| Compound | Space group | Case | Functional | Largest displacement magnitude among host-lattice atoms [Å] |
|---|---|---|---|---|
| AlGa₅N₄As₂ | P3m1 | neutral aluminum self-interstitial (Alᵢ), 36 atoms/cell | DFT-r2SCAN | 1.761 |
| ZrSeTe | P3m1 | neutral selenium self-interstitial (Seᵢ), 27 atoms/cell | PBE+D3(BJ) | 0.454 |
| Nb₂YLaO₈ | C2 | neutral lanthanum self-interstitial (Laᵢ), 24 atoms/cell | DFT-PBE | 0.513 |
| Sr₃BaF₈ | Pm3̄m | neutral hydrogen interstitial (Hᵢ), 24 atoms/cell | DFT-r2SCAN | 0.014 |
| Au (gold) | - | neutral nitrogen interstitial (Nᵢ), 27 atoms/cell | DFT-PBEsol | 0.143 |
| TiHf₃N₄ | Pm3̄m | neutral hydrogen interstitial (Hᵢ), 32 atoms/cell | DFT-r2SCAN | 0.164 |
| ZnHg₂Te₃ | C2 | neutral lithium interstitial (Liᵢ), 24 atoms/cell | DFT-PBEsol | 0.602 |
| AlNa₃GeSe | Cc | neutral selenium self-interstitial (Seᵢ), 24 atoms/cell | DFT-PBEsol | 2.871 |
| Pb₆SiO₈ | P6₃mc | neutral silicon self-interstitial (Siᵢ), 30 atoms/cell | DFT-PBEsol | 0.849 |
| Re₃MoS₄Te₄ | R3m | neutral rhenium self-interstitial (Reᵢ), 48 atoms/cell | DFT-r2SCAN | 1.361 |
| YNiO₃ (yttrium nickelate) | Pnma | neutral vacancy on the oxygen sublattice (VO) (5-fold site), 40 atoms/cell | DFT-PBE | 0.149 |
| TiN | I4/mmm | neutral N interstitial, under -4.5% of biaxial strain in the (001) plane, 32-atom cell | DFT (LDA) | 0.623 |
| PdCoTe₄ | P2/m | neutral boron interstitial (Bᵢ), biaxial ε_∥ = -1.6% in (001) ∥ {10-10}_hex of the parent lattice, cell size 24 atoms | DFT (LDA) | 1.768 |
| AlSc₃O₆ | R3 | neutral fluorine interstitial (Fᵢ), 40 atoms/cell | DFT-PBEsol | 0.208 |
| HfO₂ (hafnium dioxide) | P3̄m1 | neutral hafnium self-interstitial (Hfᵢ), 27 atoms/cell | r2SCAN+D3(BJ) | 2.126 |
| CuAlTe2 | R3m | neutral Li interstitial, 28-atom cell | DFT-PBEsol | 0.065 |
| MoP (molybdenum phosphide) | P3m1 | neutral molybdenum self-interstitial (Moᵢ), 36 atoms/cell | DFT-PBEsol | 1.997 |
| layered lithium cobaltate | - | neutral hydrogen interstitial (Hᵢ), 28 atoms/cell | DFT-PBEsol | 0.278 |
| SnSi7C8 | Pm | neutral Li interstitial, 32-atom cell | DFT-PBEsol | 0.082 |
| Al₂ScN₃ | P3̄m1 | neutral hydrogen interstitial (Hᵢ), 36 atoms/cell | DFT-PBE | 0.075 |
| SnSiGe₂ | P3m1 | neutral silicon self-interstitial (Siᵢ), 36 atoms/cell | DFT-PBEsol | 2.498 |
| Ni₃FeB₄ | Pm | neutral oxygen interstitial (Oᵢ), 32 atoms/cell | DFT-PBEsol | 0.389 |
| MoB4 | Immm | neutral B interstitial, 25-atom cell | DFT-PBEsol | 0.787 |
| MnS (manganese monosulfide) | R3̄m | neutral boron interstitial (Bᵢ), 28 atoms/cell | DFT-PBEsol | 1.543 |